Formula; System; Theory; Remark; Result
asymmetric 61.9° grain boundary (1 -5 5)/(-7 -1 1) (Σ17) in bcc W; -; r2SCAN; "not checked against measurements; a lower structure may exist"; grain boundary energy per unit area 2.61 J/m2
Σ27 (552)[1-10] symmetric tilt grain boundary in CsCl-type IrAl; -; RPBE; "not checked against measurements; a lower structure may exist; may depend on the cell's size"; grain boundary energy per unit area 1.306 J/m2
the (11-24)[1-100] symmetric tilt grain boundary in hcp Hf; -; PBEsol; "the same calculation in r2SCAN missed its lab check; a lower structure may exist; may depend on the cell's size; the boundary is a wide layer"; grain boundary energy per unit area 0.630 J/m2
asymmetric 46.4° grain boundary (12 -11 5)/(16 -3 -5) (Σ29) in CsCl-type NiAl; -; RPBE; not checked against measurements; grain boundary energy per unit area 1.05 J/m2
Σ9 (110) twist grain boundary in bcc Mo; -; PBEsol; the same calculation in r2SCAN missed its lab check; grain boundary energy per unit area 1.167 J/m2
asymmetric 90° grain boundary (1 -1 0)/(0 0 -1) in D023 Al3Zr; -; r2SCAN; not checked against measurements; grain boundary energy per unit area 1.02 J/m2
asymmetric 46.4° grain boundary (12 -11 5)/(16 -3 -5) (Σ29) in CsCl-type RuAl; -; RPBE; not checked against measurements; grain boundary energy per unit area 1.64 J/m2
asymmetric Σ3 [1-10] tilt grain boundary with (55-1)/(117) boundary planes in fcc Rh; -; r2SCAN; this method missed its lab check; "grain boundary energy per unit area 1.04 J/m2; excess volume per unit area 0.20 Å"
the Σ5 (790)/(11 -3 0)[001] asymmetric tilt grain boundary in bcc Ta; -; r2SCAN; this method missed its lab check; "grain boundary energy per unit area 1.581 J/m2; excess volume per unit area 0.21 Å"
the Σ9 (5 5 11)/(1 1 13)[1-10] asymmetric tilt grain boundary in fcc Ir; -; r2SCAN; this method missed its lab check; "grain boundary energy per unit area 1.435 J/m2; excess volume per unit area 0.21 Å"
Σ33 (118)[1-10] symmetric tilt grain boundary in fcc Al; -; r2SCAN; this method missed its lab check; "grain boundary energy per unit area 0.616 J/m2; excess volume per unit area 0.36 Å"
(32-52) twin boundary of hexagonal close-packed Ru; -; r2SCAN; this method missed its lab check; "grain boundary energy per unit area 2.035 J/m2; excess volume per unit area 0.30 Å"
twin boundary on the (42-63) plane of WC-type MoP; -; r2SCAN; not checked against measurements; "grain boundary energy per unit area 1.934 J/m2; excess volume per unit area 0.28 Å"
Σ5 (430)/(100) asymmetric tilt grain boundary with a [001] tilt axis in FCC Cu; -; RPBE; the same calculation in r2SCAN missed its lab check; grain boundary energy per unit area 0.820 J/m2
Σ5 (210)[001] symmetric tilt grain boundary in rutile TiO2; -; r2SCAN; "not checked against measurements; may depend on the cell's size; a lower structure may exist"; "grain boundary energy per unit area 0.793 J/m2; excess volume per unit area 0.22 Å"
the Σ19 (331) twin boundary in B20 CoSi; -; RPBE; "not checked against measurements; the boundary was relaxed in a higher electronic state"; grain boundary energy per unit area 1.413 J/m2
(-111)-oriented twin boundary within monoclinic ZrO2; -; HSE06; "not checked against measurements; may depend on the cell's size"; grain boundary energy per unit area 0.904 J/m2
Σ55 (9-52)[11-2] symmetric tilt grain boundary in bcc Nb; -; r2SCAN; this method missed its lab check; "grain boundary energy per unit area 1.246 J/m2; excess volume per unit area 0.16 Å"
the Σ9 (221)[1-10] symmetric tilt grain boundary in fluorite NiSi2; -; RPBE; not checked against measurements; grain boundary energy per unit area 0.617 J/m2
Σ11 (77-1)/(-5-57)[1-10] asymmetric tilt grain boundary in diamond-cubic Ge; -; PBEsol; "not checked against measurements; a lower structure may exist; may depend on the cell's size"; grain boundary energy per unit area 0.452 J/m2
Σ99 (557)[1-10] symmetric tilt grain boundary in fcc Au; -; r2SCAN; "this method missed its lab check; a lower structure may exist; may depend on the cell's size"; "grain boundary energy per unit area 0.279 J/m2; excess volume per unit area 0.28 Å"
asymmetric 50° GB with boundary planes (-3 0 1) and (-5 -1 8) in MoSi2 with the C11b structure; -; PBEsol; not checked against measurements; grain boundary energy per unit area 2.39 J/m2
the (121) twin boundary in C54 TiSi2; with a the shortest axis and c the longest; r2SCAN; not checked against measurements; "grain boundary energy per unit area 1.201 J/m2; excess volume per unit area 0.22 Å"
Ru2Al3 grain boundary (Os2Al3 structure type, asymmetric, 44°, planes (1 0 1)/(4 3 -5)); -; PBEsol; not checked against measurements; grain boundary energy per unit area 1.59 J/m2